DFT results

r²SCAN+D4 predicts that rhombohedral Bi2Se3 (space group R-3m) has a phononic thermal conductivity κph parallel to the crystallographic a axis at 300 K from the BTE at the r2SCAN level of 2.61 W/m·K, a b-axis κl at T = 300 K obtained by solving the BTE with the r²SCAN functional of 2.61 W/m·K, a κL along c at 300 K (r2SCAN-BTE) of 0.71 W/m·K, a r2SCAN BTE 4ph share of heat-carrying phonon scattering at T = 300 K of 6.0 %, a MFP below which phonons contribute 50% of κ_lat at 300 K (r²SCAN, BTE) of 35.9 nm and a directionally averaged lattice thermal conductivity κl at 300 K for a monoisotopic composition (Peierls–Boltzmann equation, r2SCAN) of 1.99 W/m·K. Measurements on Bi2Se3 (R-3m) find a thermal conductivity of 2.5 W/(m K) (in the basal plane, 300 K) and a thermal conductivity of 2.4 W/(m K) (298 K).
r²SCAN predicts that TiGeO₄ (space group Cmmm, orthorhombic) has a phononic thermal conductivity κph parallel to the crystallographic a axis at 300 K from the BTE at the r2SCAN level of 12.87 W/m·K, a b-axis κl at T = 300 K obtained by solving the BTE with the r²SCAN functional of 16.60 W/m·K, a κL along c at 300 K (r2SCAN-BTE) of 27.53 W/m·K, a MFP below which phonons contribute 50% of κ_lat at 300 K (r²SCAN, BTE) of 22.9 nm, a directionally averaged lattice thermal conductivity κl at 300 K for a monoisotopic composition (Peierls–Boltzmann equation, r2SCAN) of 19.31 W/m·K and a r2SCAN BTE 4ph share of heat-carrying phonon scattering at T = 300 K of 6.5 %.